Task: estimate the DFT-r2SCAN result for CrFeIr (space group No. 187).
Answer: largest spin moment within a sphere 2.84 μB